{"compound": "BH3 adsorbed on Mo(110) precovered with 2.7 N(CH3)2 per nm²", "system": "1.12 nm² cell", "method": "rev-vdW-DF2", "minimum adsorbate–surface B–Mo distance [Å]": 2.28, "minimum adsorbate–surface H–Mo distance [Å]": 1.98, "d_max(B-H) within the adsorbate [Å]": 1.29}